{"compound": "Rb2Na2HgAs2", "space_group": "R-3m, no. 166", "system": "using the K2Na2HgAs2 cell parameters", "method": "PET-MAD-S 1.6 (machine-learned potential)", "lowest optical phonon at the zone centre (negative if imaginary) [cm⁻¹]": 14.43}